Calculated properties

Hf replacing Al at the 180° (21-30) DW in wurtzite-phase AlN, inversion domain boundary (IDB*) stepping via migration of its kinks, kink spacing 2½ cells, -2% biaxial strain normal to the polar axis, q = +1, 81 Å² of wall per defect / HSE06 on r²SCAN+rVV10 geometries (remark: not checked against measurements; uncorrected for its images' field, which can attract the wall) / barrier to the wall stepping through the defect in the more favorable direction 0.944 eV / migration barrier for the domain-wall step through the defect, harder direction 0.958 eV / largest overall uphill energy for the domain wall to get past the defect, easier of the two directions 1.334 eV / overall energy barrier for the domain wall to pass the defect, harder direction 1.354 eV
Nb in place of Zr at the 180° domain wall on (010) in polar orthorhombic (Pca21) ZrO2, with the tetragonal pattern reversed and the polar layers in register, which is locally Pbca, charge +1, defect at (0, 0, 0) of the non-polar parent's cell, one defect per 54 Å² of wall, wall moving with oxygen crossing the cation plane / r²SCAN on r²SCAN+rVV10 geometries (remark: not checked against measurements; uncorrected for its images' field, which can attract the wall) / barrier to the wall stepping through the defect in the more favorable direction 0.718 eV / migration barrier for the domain-wall step through the defect, harder direction 0.724 eV / largest overall uphill energy for the domain wall to get past the defect, easier of the two directions 0.803 eV / overall energy barrier for the domain wall to pass the defect, harder direction 0.804 eV
gadolinium substituted on the hafnium site at the 180° domain wall on (100) in ferroelectric Pca2_1 HfO2, tetragonal mode in phase across the wall, in-register polar layers, -1 charge state, defect position (0.5, 0, 0.5) in nonpolar parent cell units, one defect every 51 Å² of wall, non-crossing wall motion (O within its cation tetrahedron) / r²SCAN+rVV10 (remark: not checked against measurements; the fixed cell favours places midway through a step; depends on the cell's width; uncorrected for its images' field, which can attract the wall) / barrier to the wall stepping through the defect in the more favorable direction 0.180 eV / migration barrier for the domain-wall step through the defect, harder direction 0.182 eV / largest overall uphill energy for the domain wall to get past the defect, easier of the two directions 0.370 eV / overall energy barrier for the domain wall to pass the defect, harder direction 0.373 eV
In in place of Al at the 180° domain wall on (10-10) in wurtzite AlN, the zigzag inversion boundary IDB*, charge 0, one defect per 93 Å² of wall, wall moving held flat / HSE06 on r²SCAN+rVV10 geometries (remark: not checked against measurements) / barrier to the wall stepping through the defect in the more favorable direction 3.307 eV / migration barrier for the domain-wall step through the defect, harder direction 3.374 eV / largest overall uphill energy for the domain wall to get past the defect, easier of the two directions 3.458 eV / overall energy barrier for the domain wall to pass the defect, harder direction 3.464 eV / DW migration barrier, defect-free, same wall area 3.071 eV
As replacing N at the 180° (21-30) DW in wurtzite-phase GaN, array of kinks spaced 2.5 cells apart on an IDB*, wall moves as the kinks move, defect of charge 0, wall area 87 Å²/defect / r²SCAN on r²SCAN+rVV10 geometries (remark: not checked against measurements) / barrier to the wall stepping through the defect in the more favorable direction 0.911 eV / migration barrier for the domain-wall step through the defect, harder direction 0.920 eV / largest overall uphill energy for the domain wall to get past the defect, easier of the two directions 1.278 eV / overall energy barrier for the domain wall to pass the defect, harder direction 1.315 eV / DW migration barrier, defect-free, same wall area 1.135 eV
hafnium substituted on the zirconium site at the 180° domain wall on (010) in ferroelectric Pca2_1 Hf0.5Zr0.5O2, wall: locally Pbca with tetragonal pattern reversed and polar layers in register, cation order: alternating planes along c, charge: 0, defect position: (0.5, 0, 0.5) in nonpolar parent cell, wall area per defect: 53 Å², wall motion: O crosses cation plane / LDA on r²SCAN+rVV10 geometries (remark: not checked against measurements) / barrier to the wall stepping through the defect in the more favorable direction 0.808 eV / migration barrier for the domain-wall step through the defect, harder direction 0.815 eV / largest overall uphill energy for the domain wall to get past the defect, easier of the two directions 0.810 eV / overall energy barrier for the domain wall to pass the defect, harder direction 0.815 eV / DW migration barrier, defect-free, same wall area 0.766 eV
proton bound to O at the 180° domain wall on (100) in tetragonal BaTiO3, biaxially clamped to SrTiO3 along a and b, defect charge state +1, located at (0, 0.5, 0.5) of the paraelectric parent cell, periodic wall area 65 Å² per defect, wall moved without bending / r²SCAN+rVV10 (remark: not checked against measurements; uncorrected for its images' field, which can attract the wall) / barrier to the wall stepping through the defect in the more favorable direction 0.295 eV / migration barrier for the domain-wall step through the defect, harder direction 0.308 eV / largest overall uphill energy for the domain wall to get past the defect, easier of the two directions 0.308 eV / overall energy barrier for the domain wall to pass the defect, harder direction 0.312 eV
a vacancy of Al paired with O in place of N at the 180° domain wall on (10-10) in wurtzite AlN, the zigzag inversion boundary IDB*, charge -2, defect at (0.333, 0.667, 0) and (0.333, 0.667, -0.5) of the non-polar parent's cell, one defect per 93 Å² of wall, wall moving held flat / LDA on r²SCAN+rVV10 geometries (remark: not checked against measurements; the defect partly reverses its neighbours; uncorrected for its images' field, which can attract the wall) / barrier to the wall stepping through the defect in the more favorable direction 1.719 eV / migration barrier for the domain-wall step through the defect, harder direction 2.142 eV / largest overall uphill energy for the domain wall to get past the defect, easier of the two directions 3.264 eV / overall energy barrier for the domain wall to pass the defect, harder direction 4.132 eV
Sc in place of Al at the 180° domain wall on (10-10) in wurtzite AlN, the zigzag inversion boundary IDB*, at -2% biaxial strain across the polar axis, charge 0, one defect per 92 Å² of wall, wall moving held flat / LDA on r²SCAN+rVV10 geometries (remark: not checked against measurements) / barrier to the wall stepping through the defect in the more favorable direction 3.721 eV / migration barrier for the domain-wall step through the defect, harder direction 3.784 eV / largest overall uphill energy for the domain wall to get past the defect, easier of the two directions 3.770 eV / overall energy barrier for the domain wall to pass the defect, harder direction 3.787 eV / DW migration barrier, defect-free, same wall area 3.702 eV
La_Hf–V_O pair at the 180° (010) DW in polar o-phase Hf0.5Zr0.5O2 (Pca2_1), sign change of the tetragonal order parameter at a locally Pbca wall, polar sheets in register, layer-by-layer cation order along c, charge +1 defect at (x, y, z) = (0, 0, 0) and (0.25, -0.25, -0.25) of the nonpolar parent cell, 3-fold O site, one such defect every 53 Å² of wall, O crosses the metal plane during wall migration / LDA on r²SCAN+rVV10 geometries (remark: not checked against measurements; the defect partly reverses its neighbours; the defect changes its form as the wall passes; a layer can be half reversed, so the wall's places are only nominal; a lower path may be missing; a lower form on the path isn't counted; a well on the path isn't counted; an upper bound; uncorrected for its images' field, which can attract the wall) / barrier to the wall stepping through the defect in the more favorable direction 1.327 eV / migration barrier for the domain-wall step through the defect, harder direction 1.590 eV
La replacing Ga at the 180° (10-10) DW in wurtzite-phase GaN, inversion domain boundary of zigzag IDB* type, charge state 0, wall area per defect 99 Å², wall advancing as a flat plane / LDA on r²SCAN+rVV10 geometries (remark: not checked against measurements) / barrier to the wall stepping through the defect in the more favorable direction 3.417 eV / migration barrier for the domain-wall step through the defect, harder direction 3.743 eV / largest overall uphill energy for the domain wall to get past the defect, easier of the two directions 3.638 eV / overall energy barrier for the domain wall to pass the defect, harder direction 3.743 eV / DW migration barrier, defect-free, same wall area 3.459 eV